Crystal & Symmetry & Functional & Remark & Alloy formation enthalpy from the Pmn21 parent compounds PbSiO₄ and PbGeO₄ [meV per atom] \\
\hline
ordered PbSi₀.₅Ge₀.₅O₄ & Pm & HSE06 hybrid DFT & doubtful: it includes the strain energy of another functional's geometry & 2.761 \\